transition-state theory on rev-vdW-DF2//r2SCAN+rVV10 run on amorphous Al₂O₃ with 7.2×10¹⁴ OH/cm², Mo(C6H6)2 adsorbed on a full inhibitor layer of acetylacetone (enol) (bound by Hacac + OH* → C5H7O2* + H2O; 3.6 per nm²), surface cell area 1.11 nm², p = 10 Pa (remark: not checked against measurements; a structure isn't fully relaxed; one patch of a glass that a learned potential made; the slab has a lower form; with estimated vibrations) finished: log10 θ_mol,eq (fractional, non-reactive) at 250 °C = -7.7